r²SCAN predicts that the neutral $\mathrm{V_{N}}$ defect in Sr$_5$Co$_2$N$_4$ in #130 (nitrogen-rich environment) has a formation energy E$_f$ of 2.66 eV. r²SCAN gives the neutral $\mathrm{v_{Ti}}$ defect in Ti$_4$V$_2$NiPd in #47 (titanium-rich environment) a formation energy E$_f$ of 1.67 eV. r²SCAN predicts that the neutral $\mathrm{V_{O}}$ defect in GeSi$_2$O$_6$ in #145 (oxygen-rich environment) has a formation energy E$_f$ of 3.22 eV. r²SCAN predicts that the neutral $\mathrm{V_{Ni}}$ defect in NiGa$_2$ in #25 (nickel-rich environment) has a formation energy E$_f$ of 0.50 eV.